DFT results

DFT (r2SCAN) run on Y2PtSi2 in P4/mbm finished: resistivity times mean free path along worst axis = 52.5 ×10⁻¹⁶ Ω m²